otherwise clean Ge(001)-2×1, reaction SiH2* → SiH* + H* (decomposition of an adsorbed fragment; the group's H moves to a surface Ge atom that is two bonds from its site) bridging the two atoms of one dimer (Ge and Ge), 2.56 nm² cell / rev-vdW-DF2//r2SCAN+rVV10 (remark: not checked against measurements) / net energy change on reaction, ΔE 0.23 eV
splitting of the cyclic adsorbate CH2CHCHCHCHCH into adsorbed C6H6 and one hydrogen adatom on the (110) face of molybdenum / rev-vdW-DF2 (remark: not checked against measurements) / reaction energy for separately adsorbed reactants and products -0.84 eV
loss of one I atom from adsorbed SiCl2I2 to the surface, forming SiCl2I* and I*, on Si-terminated NbSi2(10-12) / rev-vdW-DF2 (remark: not checked against measurements) / reaction energy for separately adsorbed reactants and products -1.65 eV
CHCHCHC(a) → CHCHC(a) + CH(a) on the iridium (111) surface / r2SCAN+rVV10//rev-vdW-DF2 (remark: not checked against measurements) / reaction energy for separately adsorbed reactants and products -0.30 eV
clean Ru(0001), reaction HfCp(NMe2)3 → C11H22HfN3* + H* (by C-H scission; HfCp(NMe2)3 = (cyclopentadienyl)tris(dimethylamido)hafnium) at a full inhibitor layer of ethanethiol (bound by EtSH → C2H5S* + ½ H2; 6.3 per nm²), slab cell with a surface area of 1.57 nm² / r2SCAN+rVV10 (remark: not checked against measurements; a product has no bond to the surface, and might desorb) / energy of the adsorbed products relative to the separated reactants 0.50 eV
cyclo[CH2CHCHCHCH2CHCHCH]* → cyclo[CCHCH2CHCHCHCH2CH]* + H* on Rh(111) / optB88-vdW//rev-vdW-DF2 (remark: not checked against measurements) / reaction energy for separately adsorbed reactants and products 0.13 eV
amorphous Si3N4 with 4.3 NH2 and 4.3 NH per nm², reaction [C6H5S]* + Ru(tmm)(CO)3 → [C6H5S]Ru(tmm)(CO)2* + CO (Ru(tmm)(CO)3 = tricarbonyl(trimethylenemethane)ruthenium) at a full inhibitor layer of benzenethiol (bound by PhSH + NH2* → C6H5S* + NH3; 3.4 per nm²), less one molecule per cell,, 1.16 nm² cell / r2SCAN+rVV10 (remark: not checked against measurements; its edge-sharing tetrahedra may be unusually reactive; one patch of a glass that a learned potential made; the slab has a lower form) / energy of the adsorbed products relative to the separated reactants 1.58 eV / ΔE_rxn (separated reactants → separated products) 1.58 eV
otherwise H-terminated Si(001)-(2×1), reaction SiH2(g) → SiH2* (addition to dangling bonds; the Si atom bridges the two sites) at the two atoms of one dimer (bare Ge and bare Ge), lateral cell area of 2.36 nm² / RPBE//r2SCAN+rVV10 (remark: not checked against measurements; a structure isn't fully relaxed) / product energy referenced to the separated reactants, at the energetically preferred site found -2.61 eV
amorphous SiO2 film surface with an areal OH density of 4.1/nm², reaction O-H* + TaCl5 → O-TaCl4* + HCl, slab cell with a surface area of 1.45 nm² / optB88-vdW//r2SCAN+rVV10 (remark: not checked against measurements; one patch of a glass that a learned potential made; the slab has a lower form) / energy of the adsorbed products relative to the separated reactants -1.12 eV / ΔE_rxn (separated reactants → separated products) -0.89 eV / desorption energy of the gaseous by-product 0.23 eV
scission of surface-bound CH2CC(C)CHCHC into surface-bound CH2CCCHCHC and a carbon adatom on the Ni/Si termination of NiSi(111) / rev-vdW-DF2 (remark: not checked against measurements; the surface itself rearranges) / reaction energy for separately adsorbed reactants and products 0.15 eV
NiAl (110), bare, reaction HfCl4 → HfCl3* + Cl*, slab cell with a surface area of 0.92 nm² / optB88-vdW//r2SCAN+rVV10 (remark: not checked against measurements) / energy of the adsorbed products relative to the separated reactants -1.02 eV
CFO(ads) → CF(ads) + O(ads) on the W(110) surface / rev-vdW-DF2 (remark: not checked against measurements) / reaction energy for separately adsorbed reactants and products -1.73 eV
reaction Ti(N(CH3)2)3(NH3)(Cp)* → Ti(HN(CH3)2)(N(CH3)2)2(NH2)(Cp)* on N/Ti-terminated TiN(100) / optB88-vdW//rev-vdW-DF2 (remark: this method puts whole depositions too far uphill) / reaction energy for separately adsorbed reactants and products 0.20 eV
CH3NCH* + O* → CH3NC* + OH* step on the (111) surface of Cu / RPBE//rev-vdW-DF2 (remark: not checked against measurements) / reaction energy for separately adsorbed reactants and products -0.63 eV
the reaction CCHCHCO* → CHCHC* + CO* on Ni(111) / rev-vdW-DF2 (remark: not checked against measurements) / reaction energy for separately adsorbed reactants and products -0.67 eV
dissociation of adsorbed SiFCH₃ into adsorbed SiCH₃ and adsorbed F on the Ru/Si-terminated (110) surface of CsCl-type RuSi / RPBE//rev-vdW-DF2 (remark: not checked against measurements) / reaction energy for separately adsorbed reactants and products 0.64 eV
TiSi2(131) surface step SiHBr2(ad) → SiHBr(ad) + Br(ad) (Strukturbericht C54, Si/Ti-terminated, cell edges a < b < c) / r2SCAN+rVV10//rev-vdW-DF2 (remark: not checked against measurements) / reaction energy for separately adsorbed reactants and products -1.03 eV
H-terminated Si(100)-(2×1), one H per dimer atom, etch step (*Si)2(*SiH)SiF + HF(g) + HF(g) → (*Si)2SiF2 + *SiH2 + HF(g) (HF breaking the Si-Si dimer bond, with a second HF as the proton's relay), A = 1.18 nm² per surface cell / ωB97M-V//r2SCAN+rVV10 (remark: not checked against measurements; other bonds change too) / reaction energy before product desorption, relative to the separated reactants 0.06 eV
the reaction Co(CH2CHCH2)* + H* → Co* + CH3CHCH2* on Co(0001) / RPBE//rev-vdW-DF2 (remark: this method puts whole depositions too far uphill) / reaction energy for separately adsorbed reactants and products -0.01 eV
reaction AlH2(Cp)* → AlH2* + (Cp)* on Al-terminated γ-TiAl(110) / r2SCAN+rVV10//rev-vdW-DF2 (remark: this method puts whole depositions too far uphill; a bond is so stretched that an adsorbate may be little more than its pieces; the slab's lower magnetic state isn't used) / reaction energy for separately adsorbed reactants and products 0.57 eV
hydroxylated monoclinic HfO2(-111) surface with terminal and bridging OH densities of 2.3 and 2.3 nm⁻², respectively, reaction O-H* + SiH2(NEt2)2 → O-SiH2(NEt2)* + HNEt2 (first ligand exchange), lateral cell area of 1.31 nm² / rev-vdW-DF2//r2SCAN+rVV10 (remark: not checked against measurements; the by-product is still bonded; the reference surface relaxed to a lower form) / reaction energy ΔE, separated reactants → adsorbed products (before desorption) -1.01 eV / desorption energy of the gaseous product 0.88 eV
the reaction MoBr* + H* → Mo* + HBr* on Mo/N-terminated β-Mo2N(001) / RPBE//rev-vdW-DF2 (remark: this method puts whole depositions too far uphill) / reaction energy for separately adsorbed reactants and products 2.54 eV
I loss from SiI3CH3* to give SiI2CH3* and I* on the Si-terminated (210) facet of TiSi (axis convention b < c < a) / RPBE//rev-vdW-DF2 (remark: not checked against measurements; an adsorbate has partly split) / reaction energy for separately adsorbed reactants and products -0.82 eV
loss of one H atom from adsorbed HCN to the surface, forming CN* and H*, on Si-terminated Mo3Si(110) / RPBE//rev-vdW-DF2 (remark: not checked against measurements) / reaction energy for separately adsorbed reactants and products 0.63 eV